First-principles data

* a Si vacancy near the interface of SiO2 on relaxed Si0.5Ge0.5(001), 4.9 Å into the Si0.5Ge0.5 from interface 2, at a site bonded to 2 Ge + 2 Si: DFT (r2SCAN) (remark: one site in one model; one charge is only metastable; the defect moves or rebonds away from this site; a nearby site is lower; a lower state of another sort isn't counted; its rebonding leaves an atom further out short of a bond; the same calculation in HSE06 missed its lab check) -1/-2 CTL relative to the Si$_{0.5}$Ge$_{0.5}$ VBM -0.26 eV